Relaxed structures from a DFT study of the aqueous oxidation of the Zn-S bond of Zn(OH)(H2O)2-SH (a cluster model of ZnS) by Br2; 3 further explicit waters, multistep oxidation

They can include metastable forms and fragments. Learned potentials proposed many of the starting structures.

The reactants' complex (2 Br, 12 H, 6 O, 1 S and 1 Zn atoms, singlet), relaxed in B3LYP-D4 in a continuum of water:
22
pbc="F F F"
O 1.259 2.011 -1.062
Zn 1.319 0.094 -1.255
O 1.832 -0.508 0.665
O -0.696 -0.59 -1.125
S 2.366 -1.1 -2.889
Br -0.777 -3.079 -0.392
Br -0.826 -5.355 0.283
O -1.903 0.76 0.765
O -0.104 -0.376 2.481
O -0.705 3.062 0.279
H 1.361 2.451 -1.917
H 1.108 -0.493 1.359
H 2.226 -1.393 0.704
H -1.17 -0.522 -1.97
H -1.247 -0.086 -0.446
H 1.857 -2.288 -2.504
H -2.868 0.83 0.828
H -1.544 1.689 0.636
H -0.392 -1.252 2.778
H -0.861 -0.014 1.96
H -0.318 3.476 1.065
H 0.081 2.682 -0.244

The products' complex (2 Br, 12 H, 6 O, 1 S and 1 Zn atoms, singlet), relaxed in B3LYP-D4 in a continuum of water:
22
pbc="F F F"
O 1.614 -0.516 -0.135
Zn 1.065 1.328 -0.719
O -0.968 1.259 -0.814
O 1.184 2.302 1.081
S -1.967 -1.281 -2.326
Br -2.516 -2.498 -0.487
Br 2.191 2.249 -2.573
O 1.073 -2.199 -2.116
O -1.133 1.285 1.957
O -0.2 -1.279 1.75
H 1.48 -1.172 -0.882
H -1.325 0.439 -1.272
H -1.322 1.256 0.104
H 0.126 -1.943 -2.282
H 1.238 3.27 1.022
H 0.035 -1.889 2.467
H 1.03 -0.835 0.6
H 1.539 -1.977 -2.938
H -0.881 0.34 2.09
H -1.743 1.519 2.672
H 0.35 2.092 1.583
H -0.871 -1.749 1.217

An intermediate (2 Br, 12 H, 6 O, 1 S and 1 Zn atoms, singlet), relaxed in B3LYP-D4 in a continuum of water:
22
pbc="F F F"
O 0.475 1.282 -0.868
Zn 1.213 -0.582 -1.332
O -0.366 0.053 2.112
O 0.244 -1.665 0.124
S 3.512 -0.718 -1.208
Br 3.808 -0.75 1.038
Br 0.255 -1.192 -3.477
O -2.202 -1.746 -1.135
O -2.058 0.787 -0.028
O 1.65 1.949 1.507
H 0.92 1.628 -0.056
H 2.539 1.561 1.571
H -1.089 0.408 1.553
H -1.89 -1.74 -2.06
H -0.661 -1.865 -0.213
H 1.732 2.854 1.846
H 0.088 -1.09 0.926
H -0.483 1.198 -0.619
H -2.924 -2.393 -1.102
H -2.279 -0.079 -0.441
H 0.336 0.735 2.047
H -2.82 1.366 -0.182

An intermediate (2 Br, 12 H, 6 O, 1 S and 1 Zn atoms, singlet), relaxed in B3LYP-D4 in a continuum of water:
22
pbc="F F F"
O 1.842 0.924 -0.736
Zn 1.013 -0.743 -0.292
O 0.415 -0.552 1.646
O -0.724 -1.046 -1.328
S 2.199 -2.781 -0.579
Br 0.555 -4.384 0.341
Br -1.223 -6.133 1.327
O -1.88 1.262 -1.842
O -0.736 1.789 1.965
O -0.028 2.694 -0.486
H 2.251 0.895 -1.613
H -0.037 0.333 1.821
H -0.192 -1.238 1.965
H -1.22 -0.189 -1.521
H -1.361 -1.637 -0.898
H 2.93 -2.674 0.553
H -2.742 1.362 -1.411
H -1.275 1.893 -1.372
H -0.333 2.315 2.673
H -0.489 2.249 1.121
H 0.763 2.069 -0.636
H 0.271 3.59 -0.698

An intermediate (2 Br, 12 H, 6 O, 1 S and 1 Zn atoms, singlet), relaxed in B3LYP-D4 in a continuum of water:
22
pbc="F F F"
O -1.263 0.226 -0.558
Zn -0.563 1.004 1.168
O 0.864 -0.337 1.755
O 0.694 2.462 0.526
S -2.129 1.549 2.74
Br -3.312 2.988 1.451
Br 0.851 -3.226 0.287
O -2.308 -2.153 0.076
O 2.408 1.416 -1.164
O 0.883 -0.741 -1.901
H -0.52 -0.053 -1.153
H 0.839 -1.235 1.328
H 0.933 -0.496 2.71
H -1.446 -2.624 0.13
H 1.376 2.109 -0.129
H 0.841 -1.02 -2.83
H -1.758 -0.62 -0.368
H -2.802 -2.613 -0.621
H 3.214 1.122 -0.712
H 1.956 0.589 -1.457
H 0.264 3.22 0.099
H 0.979 -1.569 -1.375

The products' complex (2 Br, 12 H, 6 O, 1 S and 1 Zn atoms, singlet), relaxed in B3LYP-D4 in a continuum of water:
22
pbc="F F F"
O 1.537 -0.908 0.251
Zn 1.144 0.81 -0.827
O -0.886 1.107 -0.989
O 1.046 1.795 1.125
S -1.964 -1.187 -2.838
Br -1.725 -2.693 -1.153
Br 2.836 2.288 -1.718
O 1.083 -0.484 -2.57
O -1.496 0.934 1.658
O -0.253 -1.44 2.233
H 1.559 -1.693 -0.318
H -1.335 0.425 -1.565
H -1.31 1.053 -0.099
H 1.423 -0.044 -3.365
H 1.18 2.754 1.06
H 0.152 -1.493 3.114
H 0.894 -1.118 0.978
H 0.147 -0.756 -2.793
H -1.217 0.041 1.97
H -2.233 1.214 2.221
H 0.144 1.675 1.505
H -0.725 -2.281 2.121
